At the r2SCAN level, Sc$_3$C$_4$ (P4/mnc) shows a mean Bader basin volume (Sc) of 9.8 Å³ and a mean Bader basin volume (C) of 13.8 Å³.

According to r2SCAN, Fe4Co8AlSi3 (R-3m) has an electrons per atom (filled shells, Si 3p) of 3.3 and a band centre from the Fermi level (filled shells, Si 3p) of -5.08 eV.

According to r2SCAN+rVV10, RbPuBr$_6$ (C2/m) has a nearest neighbours (Pu–Br) of 2.68 Å and a nearest neighbours (Rb–Br) of 3.70 Å.

According to r2SCAN, Y$_2$ReO$_5$ (I4/m) has an electron density of states mass of 3.4 m_e, an effective density of conduction states at 300 K of 1.6e+20 per cm³, a distance to the next conduction band of 0.01 eV, a hole mass of 3.4 m_e, a hole density of states mass of 15 m_e and an effective density of valence states at 300 K of 1.4e+21 per cm³.

According to r2SCAN, B₄CuO₁₀Tm₂ (P2₁/c) has a site moments without 4f moments (Cu) of 0.68 μB.

At the r2SCAN level, MnNb$_4$C$_2$S$_4$ (P2/m) shows a band centre from the Fermi level (filled shells, S 3p) of -4.38 eV.

According to r2SCAN, Pb$_2$RhF$_7$ (P2$_1$/c) has a mean Bader basin volume (Pb) of 20.4 Å³, a mean Bader basin volume (Rh) of 11.9 Å³ and a mean Bader basin volume (F) of 13.3 Å³.

According to r2SCAN, La$_7$GdO$_{12}$ (I2$_1$2$_1$2$_1$) has a mean Bader basin volume (La) of 20.1 Å³, a mean Bader basin volume (Gd) of 16.0 Å³ and a mean Bader basin volume (O) of 17.1 Å³.

According to r2SCAN, Nb$_2$IrPd (P4/mmm) has an interband ε2 (3 eV) of 20 and an interband ε2 (5 eV) of 13.

According to r2SCAN, Rb$_2$PaWO$_6$ (Fm$\bar{3}$m) has a states at Fermi level with spin-orbit coupling of 0.44 per eV per atom.

At the r2SCAN level, Y$_7$SiS$_5$ (Cmcm) shows a volume of 22 Å³ per atom.

At the r2SCAN level, Hf$_4$InC$_2$Se (P$\bar{6}$m2) shows a mean Bader basin volume (Hf) of 13.5 Å³, a mean Bader basin volume (In) of 28.3 Å³, a mean Bader basin volume (C) of 14.5 Å³ and a mean Bader basin volume (Se) of 22.6 Å³.

At the r2SCAN level, ScCr$_2$S$_4$ (Imma) shows a states at the Fermi level of 0.36 per eV per atom.

At the r2SCAN level, Tc$_3$Ru (P6$_3$/mmc) shows a permittivity at 633 nm (ε1) of 3.2 and a permittivity at 633 nm (ε2) of 35.

At the r2SCAN level, Nd2Cu2Cd (P4/mbm) shows a states at the Fermi level per eV per atom of its element (Nd 5d) of 1.43, a states at the Fermi level per eV per atom of its element (Cu 3d) of 0.086 and a states at the Fermi level per eV per atom of its element (Cd 4d) of 0.013.

According to r2SCAN, K$_2$HgAcF$_8$ (P$\bar{1}$) has a formation energy of -2.9 eV per atom.